{"compound": "monoclinic IK2NiO6", "space_group": "C2/m, monoclinic", "method": "DFT (r2SCAN)", "Bader volume averaged over K sites [Å3]": 20.1, "Bader volume averaged over Ni sites [Å3]": 8.3, "Bader volume averaged over I sites [Å3]": 8.9, "Bader volume averaged over O sites [Å3]": 16.1}